DFT results

Compound  Case  Functional  Remark  Result
atom of cobalt replacing aluminum at the coincidence interface joining the (111) face of Al3Sc to the (0001) face of titanium  one solute per 0.87 nm² of interface, lattice-matched at 1:4 surface cells with a 0° twist, mismatch strain of -1.6% and -1.6% taken up by Ti  r2SCAN  not checked against measurements; an idealized interface, with no sites tried inside the Ti  segregation energy at the most stable site, relative to a substitutional site in bulk Al3Sc (negative = favorable segregation) 0.15 eV
substitutional W on Sc sites at the Al3Sc(111)/O-terminated α-quartz SiO2(0001) coincidence interface  one impurity atom per 0.87 nm², near-coincidence match of 3:4 surface cells, in-plane rotation 30°, misfit accommodated by straining SiO2 1.7% and 1.7%  r2SCAN  not checked against measurements; an idealized interface, with no sites tried inside the SiO2; the partner has distorted; a lower structure may exist  segregation energy at the most stable site, relative to a substitutional site in bulk Al3Sc (negative = favorable segregation) -0.63 eV
Cu_Al at the CSL interface between Al3Sc(111) and wurtzite AlN(000-1) with N termination of the AlN  one impurity atom per 1.16 nm², near-coincidence match of 4:13 surface cells, in-plane rotation 13.9°, misfit accommodated by straining AlN 3.2% and 3.2%  PBEsol  not checked against measurements; an idealized interface, with no sites tried inside the AlN  segregation energy at the most stable site, relative to a substitutional site in bulk Al3Sc (negative = favorable segregation) -0.15 eV
substitutional Cu on the Al sublattice at the Al3Sc(111)/Si-terminated 3C-SiC(111) coincidence interface  one impurity atom per 1.16 nm², near-coincidence match of 4:13 surface cells, in-plane rotation 13.9°, misfit accommodated by straining SiC 4.1% and 4.1%  RPBE  not checked against measurements; an idealized interface, with no sites tried inside the SiC  segregation energy at the most stable site, relative to a substitutional site in bulk Al3Sc (negative = favorable segregation) 0.04 eV
atom of tungsten replacing scandium at the coincidence interface joining the (111) face of Al3Sc to the (0001) face of ruthenium  solute on the most open Sc site, 0.87 nm² per solute atom, 3:13 surface-cell match, 16.1° rotation, Ru strain 2.7% and 2.7%  r2SCAN  not checked against measurements; an idealized interface, with no sites tried inside the Ru  solute binding energy relative to a substitutional site in bulk Al3Sc, negative if bound -0.25 eV